{"formula": "the gas-phase dissociative ionization e⁻ + Zn(OEt) → Zn⁺ + OEt + 2 e⁻", "xc": "CCSD(T)//ωB97X-D3(BJ)", "remark": "not checked against measurements; a structure keeps a stray imaginary mode", "thermochemical threshold energy at 0 K [eV]": 10.68}
{"formula": "OH-terminated amorphous SiO₂ (4.1 OH nm⁻²)", "case": "(cyclopentadienyl)tris(dimethylamido)hafnium adsorbed on a full inhibitor layer of 1,2,4-triazole (bound by triazole + OH* → C2H2N3* + H2O; 3.4 per nm²), less one molecule per cell,, simulation cell cross-section 1.45 nm²", "xc": "transition-state theory on rev-vdW-DF2//r²SCAN+rVV10", "remark": "not checked against measurements; one patch of a glass that a learned potential made; the slab has a lower form; with estimated vibrations", "Arrhenius activation energy of molecular desorption (250 °C) [eV]": 0.75, "log10 of the rate constant of molecular desorption in s⁻¹ (150 °C)": 10.2, "log10 of the rate constant of molecular desorption in s⁻¹ (250 °C)": 11.9, "log10 of the rate constant of molecular desorption in s⁻¹ (350 °C)": 13.1}
{"formula": "cubic Li₂PtIn", "sg": "F4̄3m, cubic", "case": "grain-boundary-free, perfectly rough surfaces (p = 0), orientationally averaged", "xc": "r²SCAN with spin–orbit coupling + a Boltzmann size-effect model", "remark": "not checked against measurements; its bulk resistivity comes from a calculation that missed its lab check", "square-wire resistivity at 295 K (5 nm wide) [μΩ cm]": 28.1, "square-wire resistivity at 295 K (10 nm wide) [μΩ cm]": 18.6, "square-wire resistivity at 295 K (20 nm wide) [μΩ cm]": 13.9, "square-wire resistivity at 295 K (50 nm wide) [μΩ cm]": 11.1}
{"formula": "amorphous Si3N4 with 4.3 NH2 and 4.3 NH per nm²", "case": "reaction N-H* + Ru(tmm)(CO)3 → N-Ru(CO)3(tmm·H)* (Ru(tmm)(CO)3 = tricarbonyl(trimethylenemethane)ruthenium) at a full inhibitor layer of butylamine (bound by BuNH2 → C4H11N*; 1.7 per nm²), less one molecule per cell,, 1.16 nm² cell", "xc": "ωB97M-V//r²SCAN+rVV10", "remark": "not checked against measurements; its edge-sharing tetrahedra may be unusually reactive; one patch of a glass that a learned potential made; the slab has a lower form", "reaction energy (from the separated reactants to the adsorbed products) [eV]": -0.12}